Calculated properties

Rb₂TlI₃ [#71], +1.5% biaxial strain in the (001) plane by HSE06 → longest Tl–X distance (X = first-shell neighbor) 3.719 Å, lattice strain perpendicular to the (001) planes -1.258 %
Tl₂HSBr [#11], -2% uniaxial strain along [100] by r2SCAN → longest Tl–X distance (X = first-shell neighbor) 3.684 Å